Computed values

| Crystal | Symmetry | System | Functional | Remark | Result |
|---|---|---|---|---|---|
| rutile TiO2 | P42/mnm | Rh on Ti's site, net spin 3 μB at charge +2 and 2 μB at charge +1 | HSE06 | depends on the cell's size; such energies were too low in their lab check | E$_{em}$^vert (e⁻ capture, initial q = +2) 2.17 eV |
| gas-phase reaction between OsO$_4$ and HBr yielding the addition product OsO$_3$(OH)Br | - | - | ωB97X-D3(BJ) | - | entropy change of the reaction at 298 K and 1 bar -125.5 J/(mol K); zero-point energy correction to the reaction enthalpy 16.6 kJ/mol |
| transition state in the aqueous oxidation of the Ge-Ge bond of Ge(GeH3)3-GeH3 (a cluster model of germanium) by peracetic acid with HF | - | 3 further explicit waters, etchant at 1 mol/L, its parts already together, one-step oxidation; at this point: 2 Ge-O bonds form, Ge-Ge breaks and O-O breaks | B3LYP-D4/C-PCM | - | d(Ge–Ge) for the bond to the leaving group 2.577 angstrom; imaginary frequency magnitude 511 1/cm; bond-forming Ge–O distance 2.583 angstrom; bond angle between the attacking and departing groups 55 ° |
| diffusion of the pair of substitutional W and a vacancy on Si sites in bulk MnP-type NiSi | - | - | RPBE | not checked against measurements | E$_{mig}$ 1.16 eV |
| carbon | Fd$\bar{3}$m, cubic | Mg–C defect pair (Mg$_{C}$–C$_{i}$), charge -1, spin 1/2, about Cs symmetry, nucleus: C with 4 C at 1.49 to 1.56 Å, 2.25 Å from the atom with the most spin, mean of 2 alike | r2SCAN on HSE06 geometries | in a test radical the isotropic part was over 25% off the all-electron value | isotropic ¹³C hyperfine coupling constant 36.0 MHz; dipolar part of the ¹³C hyperfine interaction, (A∥ − A$_{iso}$)/2 3.79 MHz |
| clean (10$\bar{1}$0)-oriented InN surface | - | reaction Al(CH3)3(g) → Al(CH3)2* + CH3* (dissociative adsorption; Al(CH3)2 goes to the N atom and CH3 to the In atom) at two top atoms that face each other across a trough (bare In and bare N), lateral cell area of 1.61 nm² | r2SCAN+rVV10 | - | d(Al-N) of the new bond, product 1.86 angstrom; d(C-In) of the new bond, product 2.22 angstrom |
| the reaction AlH3(N(CH3)3)* → AlH3* + N(CH3)3* on Al/Ni-terminated NiAl(110) precovered with 3.0 Me-amd per nm² | - | 1.64 nm² cell, Me-amd: N,N'-dimethylacetamidinate | rev-vdW-DF2 | this method missed its lab check on clean surfaces' barriers; getting through the layer probably has a higher barrier; it binds differently on the clean surface; the clean surface's cell may differ in width; the clean surface's value is doubtful | E$_{TS}$(covered) − E$_{TS}$(clean), both relative to the gas phase 1.36 eV |
| reaction Ir(MeCp)(cod)(g) + 9/2 CH3OH(g) → Ir(s) + 7 C2H4(g) + 9/2 HCHO(g) | - | cod: 1,5-cyclooctadiene | optB88-vdW//rev-vdW-DF2 | this method missed its lab check, putting depositions too far uphill | electronic energy change of the reaction, ΔE 6.44 eV; free energy of reaction, ΔG$_r$, at 200 °C and a partial pressure of 1 bar for each gas 0.69 eV; free energy of reaction, ΔG$_r$, at 300 °C and a partial pressure of 1 bar for each gas -0.33 eV; free energy of reaction, ΔG$_r$, at 400 °C and a partial pressure of 1 bar for each gas -1.34 eV |
| amorphous InGaZnO4 (cooled at 3 K/ps) | - | O atom (bonded to 1 In, 1 Ga and 1 Zn; 2.97 Å from the defect) at an O vacancy holding one H (charge +1; as H on metal; the missing O was bonded to 2 In and 2 Zn; nearest metals Zn at 1.9 Å, In at 2.0 Å, Zn at 2.3 Å, In at 2.4 Å and Ga at 3.4 Å) | r2SCAN | such values missed their lab check; a learned potential made the glass | electric quadrupole coupling constant C_Q of the O-17 nucleus 4.33 MHz; EFG tensor asymmetry 0.19 |
| Mg3CdTe4 | P-43m | Pt on Mg's site, an ordered alloy | HSE06 | spin-orbit coupling matters here, and is left out; less sure for a partly filled d or f shell; a charge may not be stable; the host's gap may be too narrow | (-1/-2) thermodynamic transition level above the valence band edge 2.52 eV; (-1/-2) thermodynamic transition level below the conduction band edge 0.23 eV |
| rhombohedral LaAlO3 | R-3c | Mn on Al's site, net spin 4 μB at charge 0 and 5 μB at charge -1 | HSE06 | - | ΔQ (0/-1) 3.12 amu^½ Å; maximum atomic displacement between charge states 0 and -1 0.17 angstrom |
| InAs:Sn (F-43m, [Sn] = 1.1×10²¹ cm⁻³, 6.25% of the As sublattice) | - | ordered neutral dopants, r2SCAN+rVV10 lattice parameters of the pristine host, spin-orbit coupling neglected | HSE06 on r2SCAN geometries | not checked against measurements | Fermi energy below the valence band edge for jellium doping of the pure host to the same hole density 0.299 eV |
| Ti$_2$AlC | P6$_3$/mmc, hexagonal | F interstitial migration, rate-limiting saddle for diffusion confined to the (001) plane, F bonded to 1 Al and 1 Ti, with host Al atoms pushed off their ideal sites | r2SCAN | - | Bader charge on F -0.96 e; F Bader volume 11.6 Å³ |
| α-cristobalite SiO$_2$(101) slab with 4.9 single Si–OH groups per square nanometer of surface | - | reaction O-GeCl3* + H2O → O-GeCl2(OH)* + HCl (co-reactant's ligand exchange; following O-H* + GeCl4 → O-GeCl3* + HCl; the grafted Ge is bonded to one O of the surface), lateral cell size 1.63 nm² | transition-state theory on HSE06-D3(BJ)//r2SCAN+rVV10 with a ωB97M-V cluster correction | r2SCAN+rVV10 missed its lab check on barriers | lg(r/s⁻¹) per vacant site for reaction from the gas phase at 100 °C and 1 Torr -2.8; lg(r/s⁻¹) per vacant site for reaction from the gas phase at 200 °C and 1 Torr -2.2; lg(r/s⁻¹) per vacant site for reaction from the gas phase at 300 °C and 1 Torr -1.8; lg(r/s⁻¹) per vacant site for reaction from the gas phase at 400 °C and 1 Torr -1.5; log10 of the rate constant (s⁻¹) for reaction from the adsorbed state at 100 °C -1.0; log10 of the rate constant (s⁻¹) for reaction from the adsorbed state at 200 °C 1.5 |
| zinc-blende GaAs | F-43m | Te on As's site, charge +1, atom: As with 4 Ga at 2.43 to 2.46 Å, 4.1 Å from the defect | PBEsol ΔSCF on r2SCAN geometries | such values missed their lab check; one k-point can split like atoms by about 0.3 eV | As 3d binding energy shift with respect to the pristine bulk 0.26 eV |
| aqueous cleavage of the Si-O bond of Si(OH)2-O in the ring Si(OH)2O(SiH2O) (a cluster model of strained SiO2) by two HF | - | 3 more waters included explicitly, 1 mol dm⁻³ etchant with its components already associated, proceeds associatively | ωB97M-V/SMD//B3LYP-D4 | this method missed its lab check | gas-phase electronic contribution to the activation free energy at 25 °C -23.7 kJ/mol; solvation contribution to the Gibbs free energy of activation (implicit solvent, 25 °C) 0.4 kJ/mol; zero-point correction to the Gibbs free energy barrier at 25 °C 3.1 kJ/mol; thermal enthalpy term ΔH‡_therm of the Gibbs energy of activation at 25 °C -0.2 kJ/mol; -TΔS term in the Gibbs free energy barrier at 25 °C 53.0 kJ/mol |
| InAl3P4 | P-43m | vanadium (V, which isn't a vacancy) on Al's site, an ordered alloy | r2SCAN with HSE06 band edges | such peaks were too low in GaN; this method missed its lab check on levels | peak emission energy E$_{em}$ for electron capture at charge +1 (if radiative) 1.74 eV |
| wurtzite gallium nitride | - | Li–Mn defect pair (Li$_{Ga}$–Mn$_{Ga}$), lowest formation energy configuration for each q | HSE06 | not checked against measurements | relaxation volume ΔV$_{rel}$ of the 0 charge state -1.0 Å³; biaxial strain coefficient of the formation energy, (001) plane, tensile strain positive, charge state q = 0 4 meV/%; lowest slope of formation energy vs. tensile strain among defect orientations, uniaxial stress along [100], charge 0 -1 meV/%; dE_f/dε for uniaxial stress ∥ [100] (ε > 0 in tension, q = 0, max. over orientations) 7 meV/% |
| ordered In$_{0.5}$Al$_{0.5}$P | P$\bar{4}$m2, tetragonal | Ir on the Al site (Ir$_{Al}$), dopant-favourable growth limit, (Δμ_Ir, Δμ_Al) = (-1.21, -0.86) eV with respect to the elements | r2SCAN with HSE06 band edges | the defect may not keep this charge in a larger cell; not checked against measurements | defect formation energy at the valence band maximum (q = +3) 2.56 eV |
| diamond-cubic Ge | Fd-3m | Os on Ge's site, in its lowest form at each charge | HSEsol | - | relaxation volume (charge state -1, electron reservoir at the VBM) -1.8 Å³; relaxation volume ΔV$_{rel}$ of the -1 charge state, Fermi energy at the conduction band edge -9.6 Å³; minimum dE_f/dε over defect orientations for biaxial tensile strain in the (001) plane, q = -1, E$_F$ at the VBM -21 meV/%; largest (most positive) strain derivative of the formation energy among defect orientations, (001) biaxial tension, charge state -1, Fermi level at the valence band maximum 27 meV/%; dE_f/dε for uniaxial stress ∥ [110] (ε > 0 in tension, q = -1, E$_F$ = E$_{VBM}$, min. over orientations) -43 meV/%; formation energy change per unit tensile strain under [110] uniaxial stress, highest value over orientations, q = -1, E$_F$ at the valence band maximum 23 meV/% |
| bare monoclinic HfO2(001) | - | C atom (bonded to 3 H and In; one of 2 alike) of intact adsorbed InMe3, coverage 0.95 per nm² | HSE06 ΔSCF on r2SCAN+rVV10 geometries | its lab check passed, but had no case like this; the surface is metastable, as it has a lower form | E$_B$(C 1s) (adsorbate-free surface E$_{vac}$ = 0, calibrated to one experimental line) 289.38 eV |
| In-Zn-O in the amorphous phase (In:Zn at. ratio 1:2) | - | O atom (neighbours Zn at 1.92 Å (which has 4 O), Zn at 1.95 Å (4 O), In at 2.09 Å (6 O); 3.96 Å from the defect) at an O vacancy (charge 0; the missing O was bonded to 2 In and 2 Zn; nearest metals In at 1.5 Å, Zn at 1.9 Å, In at 2.6 Å, Zn at 3.0 Å and Zn at 3.0 Å), broadening of 1 eV, energy axis shifted so the ZnO peak matches experiment | r2SCAN with a full core hole | such values missed their lab check; a learned potential made the glass | leading-edge position of the O K-edge XAS at σ$_{abs}$ = 0.25 Mb 531.25 eV; normalized first moment of the O K-edge XAS spectrum over 528–548 eV 538.61 eV; oxygen K-edge absorption peak energy (1st of 3 peaks) 532.8 eV; energy of the 2nd of 3 peaks in the O K-edge XANES 537.6 eV; O K-edge photoabsorption peak location (no. 3 of 3) 543.8 eV |
| inward diffusion of N at the Si/Ti-terminated C54-TiSi2(131) surface | - | axes a < b < c, the most weakly bound atom of an adsorbed layer of 5.4 N atoms/nm² (4 per cell), with the others left on the surface, from its most stable site on the surface to that up to 2.15 Å deep | RPBE on rescaled rev-vdW-DF2 geometries | not checked against measurements; a lower route may have been missed | energy barrier for the entire pathway, neglecting zero-point vibrational energy 1.19 eV |
| W_Zn with added H near the a-HfO$_2$/a-InGaZn$_4$O$_7$ interface | - | 0.3 Å deep in a-HfO$_2$, measured from interface 1 | HSE06 | one site in one model; the passivant doesn't stay bonded at the defect; this method missed its lab check | isotropic W-183 hyperfine coupling constant of the atom with the largest spin density, charge state +4 -161.4 MHz |